With DFT-r2SCAN, we obtain for CaZn7O12 in Im-3 (ε_biax = +2% in the (001) plane) a ρ_calc of 5.484 g/cm^3, a mean NN distance of 1.952 Å, a shortest bond length from Zn to its first coordination sphere of 1.893 Å, a longest center-to-vertex distance in the Zn coordination polyhedron of 2.036 Å and a lattice strain perpendicular to the (001) planes of -2.197 %. Calculations on C8H26Al2N4 in P-1 (at 3 GPa) with DFT (LDA) yield a calculated band gap Eg of 3.53 eV. Calculations on ZnInSiN3 in Cc with DFT-PBEsol yield a hole effective mass (harmonic mean over directions) of 0.806 m₀. Calculations on Mn6Al5Ge in Cmmm with DFT-PBEsol yield an average volume per atom of 12.3 Å³ per atom.